We ran DFT (PBE) on a neutral Sc vacancy defect (VSc) (site 1 of 2) in Sc₄AlN₅ (#12) (30-atom supercell) and found that its largest local spin magnetic moment μ_spin is 0.119 μ_B.
We ran HSEsol on an ultrathin sheet of GeCr₂SiTe₆ (#146) (2-layer) and found that its largest local spin magnetic moment μ_spin is 3.312 μ_B.